{"compound": "LaAlY2O6", "space_group": "P3m1", "system": "on the lattice of LaScY2O6", "method": "PBE", "average distance from each atom to its closest neighbor [Å]": 2.213, "average Al-site bond length (4 nearest neighbors) [Å]": 2.071}